First-principles data

We ran PBEsol on Mg₂Hg₃Te₃SSe (space group C222₁, no. 20) and found that its energy of mixing from Mg2Hg3S4Se and Mg2Hg3Te4Se in the I-4m2 structure is 40.67 meV/atom.
We ran HSE06 on Mg₄Hg₆Te₅S₃Se₂ (space group C2, no. 5) and found that its energy of mixing from Mg2Hg3S4Se and Mg2Hg3Te4Se in the I-4m2 structure is 34.84 meV/atom.